DFT results

crystal, space group, system, functional, remark, result
CsHfI3, "P63/mmc, no. 194", -, DFT (PBEsol), -, mean atomic volume 37 Å³/atom
MgCd2Sn2O5, Cm, -, r2SCAN meta-GGA, -, calculated smallest direct gap 1.653 eV
Cs4BeAsP, "R3m, no. 160", -, rSCAN, -, mh* (harmonic average over directions) 1.295 m_e
Nb2VMn3, "P63/mmc, no. 194", FM configuration, DFT (PBEsol), doubtful, magnetic moment 0.2 μB per atom
BaSbO3, "C2/m, no. 12", -, DFT-LDA, doubtful, electron effective mass 0.26 m_e
C12H14Cl2N2O8, "P-1, no. 2", -, DFT-LDA, -, calculated smallest direct gap 2.913 eV
TaSn3SSe7, "P3m1, no. 156", (0001) plane strained biaxially by +0.5%, HSE06+D3(BJ), -, DOS within ~0.4 eV of EF 0.161 states/eV per atom; strain-induced change in total energy 0.559 meV atom⁻¹; mean in-plane stress (negative in compression) 0.771 GPa
LiRuS3, R-3, -, SevenNet-l3i5 (machine-learned potential), -, elastic stiffness constant C44 14.17 GPa; polycrystalline Poisson's ratio ν (Hill average) 0.348; polycrystalline longitudinal elastic wave velocity vl 4.136 km/s; isotropic aggregate VS 1.997 km/s; θD^el 260.1 K